Computed values

A Ga atom (bonded to 4 O; to 5 O without the defect; 3.81 Å from the defect) at an O vacancy (charge +2; the missing O was bonded to 3 Ga; nearest metals Ga at 1.9 Å, Ga at 2.2 Å, Ga at 2.8 Å, Ga at 3.0 Å and Ga at 3.3 Å) in amorphous indium gallium oxide with an atomic In:Ga ratio of 1:5 was studied in r²SCAN (remark: such values missed their lab check; a learned potential made the glass; includes a lasting rearrangement of the glass), where its NQCC C_Q for Ga-71 equals -27.2 MHz and its electric field gradient asymmetry parameter equals 0.40.